Simulation summary

## L12 InPt3 (Pm-3m, no. 221), Au dopant on an In site, 1 in 8
SevenNet-0 (machine-learned potential) results
substitution energy: 1.8 eV

## orthorhombic IScTe (Pmmn, no. 59), two-dimensional crystal, 2 layers
r2SCAN+D3(BJ) results
remark: doubtful
mean electron effective mass: 1.46 electron masses

## orthorhombic Co2Rb2RhS4 (Fmmm, no. 69), (110) surface, 4.9 Å film
DFT (r2SCAN) results
mean distance to the nearest neighbour: 2.407 Å
distance between the film's outermost nuclei: 5.459 Å
shortest distance between two atoms: 2.106 Å

## triclinic AlAs2In3Sb2 (P1, no. 1), neutral As vacancy (next to 2 Al and 2 In), 32-atom cell, from the pure elements
DFT (PBEsol) results
formation energy: 2.6 eV

## WTiSi2C4 (P3m1), (11-20) surface, 4.7 Å film
rev-vdW-DF2 results
work function: 4.6 eV

## monoclinic Ge3SSeTe (Cm, no. 8), neutral S-on-Se antisite defect, 24-atom cell
DFT (r2SCAN) results
theoretical widest gap near the Fermi level: 0.449 eV
theoretical gap between filled and empty levels: 0.449 eV

## LaPd8In2 (P-1), (010) surface, 12.3 Å film
DFT (PBEsol) results
theoretical band gap: 0.0 eV

## tetragonal Ni2RhRu (I-4m2, no. 119), (100) surface, 7.2 Å film
mTASK results
density of states within about 0.2 eV of the Fermi level: 1.552 states/eV per atom

## Rh2In5 (C2/m)
hybrid DFT (HSE06) results
remark: doubtful: it includes the strain energy of another functional's geometry
formation energy: -0.4 eV per atom

## trigonal Ge2Nb (P3212, no. 153), Mn dopant on a Ge site, 1 in 18
DFT (r2SCAN) results
lattice constant a: 4.971 Å
lattice constant c: 6.811 Å
mean distance from the doped site to its 10 nearest neighbours: 2.791 Å
change in volume per atom: 0.101 %

## cubic AgScZn2 (Fm-3m, no. 225), (110) surface, 9.0 Å film
hybrid DFT (HSE06) results
work function: 3.9 eV

## wolframite-type ScTaO4 (P2/c), Hf substituting for Sc, 1 in 4
MS1 results
net spin moment of the cell: 0.997 μB
largest spin moment on one atom: 0.200 μB

## monoclinic C2HfN2Ta4 (C2/m, no. 12)
DFT (r2SCAN) results
density of states within about 0.4 eV of the Fermi level: 0.356 states/eV per atom
energy of mixing from HfTa4N4 and HfTa4C4 in the I4/m structure: 8.338 meV/atom

## tetragonal GeLaPPd (P4/nmm, no. 129)
DFT (PBEsol) results
volume: 21 Å³ per atom

## Ca2Ti2S5O (Fmm2)
DFT (PBEsol) results
formation energy: -1.8 eV per atom

## monoclinic AlCoGaInIr2Ti3 (Pm, no. 6)
MACE-MPA-0 (machine-learned potential) results
transverse speed of sound in a polycrystal: 2.520 km/s
elastic Debye temperature: 337.6 K